First-principles data

1. gaseous CuF(vtms)⁺, doublet, rearranged, cation of: fluoro(vinyltrimethylsilane)copper: ωB97X-D3(BJ) Hirshfeld charge on the Cu atom 0.73 e, Hirshfeld charge on the F atom -0.35 e, Hirshfeld spin population on the Cu atom 0.60, Hirshfeld spin population on the F atom 0.19
2. gas-phase reaction InMe2(acac) → InMe(acac) + Me, acac: acetylacetonato: PBE0-D3(BJ) In-C distance to the leaving ligand in the reactant 2.140 Å, total Wiberg-Mayer bond order to the leaving ligand 0.85, relaxed force constant of the bond that breaks 199 N/m, Bader charge on the leaving ligand in the reactant -0.38 e, electronic dissociation energy to unrelaxed fragments 315 kJ/mol